[RPBE//rev-vdW-DF2] HCO adsorbed on Ru(0001) precovered with 1.3 dmbd per nm², 1.59 nm² cell, dmbd: 2,3-dimethylbutadiene (remark: the same calculation in rev-vdW-DF2 missed its lab check on clean surfaces; an adsorbed state may be short-lived; the clean surface's cell may differ in width): adsorption energy difference from the bare surface (positive if weaker) = 0.05 eV
[rev-vdW-DF2] C₂H₅(ad) on an Ir(111) slab preloaded with 1.9 C5H4Et groups per nm², 1.61 nm² cell (remark: this method missed its lab check on clean surfaces; the clean surface's cell may differ in width): adsorption energy difference from the bare surface (positive if weaker) = 0.03 eV